With r2SCAN, we obtain for Nb4ZnInC2 in P-6m2, No. 187 an electrons per atom (filled shells, In 5p) of 2.2, a band centre from the Fermi level (filled shells, In 5p) of -3.38 eV, an electrons per atom (filled shells, C 2p) of 3.1 and a band centre from the Fermi level (filled shells, C 2p) of -4.71 eV.

With r2SCAN, we obtain for osmium disilicide in C2/m, No. 12 an electrons per atom (filled shells, Os 5d) of 7.2, a band centre from the Fermi level (filled shells, Os 5d) of -4.16 eV, an electrons per atom (filled shells, Si 3p) of 2.6 and a band centre from the Fermi level (filled shells, Si 3p) of -5.21 eV.

With r2SCAN, we obtain for Y2Pd3AgGe4 in P-4m2, No. 115 an electrons per atom (filled shells, Ge 4s) of 1.4, a band centre from the Fermi level (filled shells, Ge 4s) of -9.00 eV, an electrons per atom (filled shells, Ge 4p) of 3.0 and a band centre from the Fermi level (filled shells, Ge 4p) of -3.37 eV.

With r2SCAN, we obtain for AgSc(SeO4)2 in C2/m, No. 12 an electrons per atom (filled shells, Ag 4d) of 9.9, a band centre from the valence band top (filled shells, Ag 4d) of -1.03 eV, an electrons per atom (filled shells, Sc 3d) of 1.1, a band centre from the valence band top (filled shells, Sc 3d) of -4.68 eV, an electrons per atom (filled shells, Se 4p) of 1.4 and a band centre from the valence band top (filled shells, Se 4p) of -6.84 eV.

Calculations on Mg4PdPt2 in R-3m with r2SCAN yield an electrons per atom (filled shells, Pd 4d) of 9.6, a band centre from the Fermi level (filled shells, Pd 4d) of -2.99 eV, an electrons per atom (filled shells, Pt 5d) of 9.5 and a band centre from the Fermi level (filled shells, Pt 5d) of -3.17 eV.

With r2SCAN, we obtain for Pu2CuSi2 in C2/m, No. 12 an electrons per atom (filled shells, Pu 6d) of 2.5, a band centre from the Fermi level (filled shells, Pu 6d) of -2.88 eV, an electrons per atom (filled shells, Pu 5f) of 5.3, a band centre from the Fermi level (filled shells, Pu 5f) of -1.14 eV, an electrons per atom (filled shells, Cu 3d) of 9.6 and a band centre from the Fermi level (filled shells, Cu 3d) of -3.53 eV.

Calculations on Cs2AuHgCl in P4/nmm with r2SCAN+rVV10 yield an electrons per atom (filled shells, Cs 5p) of 6.0, a band centre from the valence band top (filled shells, Cs 5p) of -9.69 eV, an electrons per atom (filled shells, Au 5d) of 9.9, a band centre from the valence band top (filled shells, Au 5d) of -3.40 eV, an electrons per atom (filled shells, Hg 5d) of 10 and a band centre from the valence band top (filled shells, Hg 5d) of -7.03 eV.

Calculations on Ce3YN4 in Cmmm, No. 65 with r2SCAN yield an electrons per atom (filled shells, Ce 5d) of 1.6, a band centre from the Fermi level (filled shells, Ce 5d) of -2.91 eV, an electrons per atom (filled shells, Ce 4f) of 1.0, a band centre from the Fermi level (filled shells, Ce 4f) of -1.01 eV, an electrons per atom (filled shells, Y 4d) of 1.4 and a band centre from the Fermi level (filled shells, Y 4d) of -2.77 eV.

With r2SCAN, we obtain for potassium magnesium hydride in Pm-3m, No. 221 an electrons per atom (filled shells, K 3p) of 6.0, a band centre from the valence band top (filled shells, K 3p) of -12.79 eV, an electrons per atom (filled shells, H 1s) of 1.6 and a band centre from the valence band top (filled shells, H 1s) of -1.87 eV.

With r2SCAN+U, we obtain for Cs2VH4F10 in P2_1/c, No. 14 an electrons per atom (filled shells, Cs 5p) of 6.0, a band centre from the valence band top (filled shells, Cs 5p) of -5.89 eV, an electrons per atom (filled shells, V 3d) of 2.7, a band centre from the valence band top (filled shells, V 3d) of -3.97 eV, an electrons per atom (filled shells, H 1s) of 0.3 and a band centre from the valence band top (filled shells, H 1s) of -7.32 eV.

With r2SCAN, we obtain for Fe3Co4Al in P4/mmm an electrons per atom (filled shells, Fe 3d) of 6.6, a band centre from the Fermi level (filled shells, Fe 3d) of -3.38 eV, an electrons per atom (filled shells, Co 3d) of 7.8, a band centre from the Fermi level (filled shells, Co 3d) of -2.56 eV, an electrons per atom (filled shells, Al 3p) of 2.8 and a band centre from the Fermi level (filled shells, Al 3p) of -4.03 eV.

With r2SCAN, we obtain for CoCr2Te4 in C2/m an electrons per atom (filled shells, Co 3d) of 7.9, a band centre from the Fermi level (filled shells, Co 3d) of -1.65 eV, an electrons per atom (filled shells, Cr 3d) of 4.9, a band centre from the Fermi level (filled shells, Cr 3d) of -2.17 eV, an electrons per atom (filled shells, Te 5s) of 1.8 and a band centre from the Fermi level (filled shells, Te 5s) of -11.48 eV.

Calculations on Y2NiCoO6 in R-3 with r2SCAN+U yield an electrons per atom (filled shells, O 2p) of 5.0 and a band centre from the valence band top (filled shells, O 2p) of -3.14 eV.

With r2SCAN, we obtain for LaMn3Ge2 in P6_3/mmc, No. 194 an electrons per atom (filled shells, La 5d) of 2.2, a band centre from the Fermi level (filled shells, La 5d) of -2.30 eV, an electrons per atom (filled shells, La 4f) of 0.2, a band centre from the Fermi level (filled shells, La 4f) of -1.52 eV, an electrons per atom (filled shells, Mn 3d) of 5.6 and a band centre from the Fermi level (filled shells, Mn 3d) of -3.34 eV.

With r2SCAN, we obtain for AlTi4S8 in F-43m, No. 216 an electrons per atom (filled shells, Al 3p) of 1.5, an electrons per atom (filled shells, Ti 3d) of 2.7, a band centre from the Fermi level (filled shells, Ti 3d) of -3.14 eV, an electrons per atom (filled shells, S 3p) of 4.7 and a band centre from the Fermi level (filled shells, S 3p) of -3.80 eV.

With r2SCAN+U, we obtain for Ac2ZnCrO6 in P4/mmm, No. 123 an electrons per atom (filled shells, Ac 5f) of 0.4, a band centre from the valence band top (filled shells, Ac 5f) of -3.19 eV, an electrons per atom (filled shells, O 2p) of 4.9 and a band centre from the valence band top (filled shells, O 2p) of -3.07 eV.

Calculations on Na3ScNp2S6 in C2/m, No. 12 with r2SCAN yield an electrons per atom (filled shells, Sc 3d) of 1.6, an electrons per atom (filled shells, Np 6d) of 2.0, an electrons per atom (filled shells, Np 5f) of 4.2, a band centre from the valence band top (filled shells, Np 5f) of -0.77 eV, an electrons per atom (filled shells, S 3p) of 4.8 and a band centre from the valence band top (filled shells, S 3p) of -3.43 eV.

Calculations on Sr2CeTaO6 in P2_1/c, No. 14 with r2SCAN+U yield an electrons per atom (filled shells, Ce 5d) of 1.2, a band centre from the valence band top (filled shells, Ce 5d) of -5.23 eV, an electrons per atom (filled shells, Ce 4f) of 1.2, a band centre from the valence band top (filled shells, Ce 4f) of -0.49 eV, an electrons per atom (filled shells, Ta 5d) of 2.3 and a band centre from the valence band top (filled shells, Ta 5d) of -6.10 eV.

With r2SCAN+U+rVV10, we obtain for CaAg2MnBr6 in R-3, No. 148 an electrons per atom (filled shells, Ag 4d) of 9.9, a band centre from the valence band top (filled shells, Ag 4d) of -1.95 eV, an electrons per atom (filled shells, Mn 3d) of 5.2, a band centre from the valence band top (filled shells, Mn 3d) of -3.58 eV, an electrons per atom (filled shells, Br 4p) of 5.6 and a band centre from the valence band top (filled shells, Br 4p) of -2.32 eV.

With r2SCAN+U, we obtain for Ba2PuAmO6 in Immm an electrons per atom (filled shells, Am 6d) of 1.4, a band centre from the valence band top (filled shells, Am 6d) of -4.14 eV, an electrons per atom (filled shells, Am 5f) of 5.9, a band centre from the valence band top (filled shells, Am 5f) of -1.52 eV, an electrons per atom (filled shells, O 2p) of 4.8 and a band centre from the valence band top (filled shells, O 2p) of -3.39 eV.

With r2SCAN+U, we obtain for tetragonal magnesium manganite an electrons per atom (filled shells, Mn 3d) of 4.9, a band centre from the valence band top (filled shells, Mn 3d) of -3.63 eV, an electrons per atom (filled shells, O 2p) of 5.2 and a band centre from the valence band top (filled shells, O 2p) of -3.52 eV.

With r2SCAN, we obtain for Ca8Au3As2 in Cmmm an electrons per atom (filled shells, Au 5d) of 9.8, a band centre from the Fermi level (filled shells, Au 5d) of -4.78 eV, an electrons per atom (filled shells, As 4s) of 1.8, a band centre from the Fermi level (filled shells, As 4s) of -10.77 eV, an electrons per atom (filled shells, As 4p) of 5.0 and a band centre from the Fermi level (filled shells, As 4p) of -2.69 eV.

Calculations on Y2Ga3Al3 in R-3m, No. 166 with r2SCAN yield an electrons per atom (filled shells, Al 3p) of 2.1 and a band centre from the Fermi level (filled shells, Al 3p) of -3.37 eV.

Calculations on Y4Rh3Au in P4/mmm, No. 123 with r2SCAN yield an electrons per atom (filled shells, Y 4d) of 2.0, a band centre from the Fermi level (filled shells, Y 4d) of -2.51 eV, an electrons per atom (filled shells, Rh 4d) of 8.4, a band centre from the Fermi level (filled shells, Rh 4d) of -2.50 eV, an electrons per atom (filled shells, Au 5d) of 9.6 and a band centre from the Fermi level (filled shells, Au 5d) of -5.00 eV.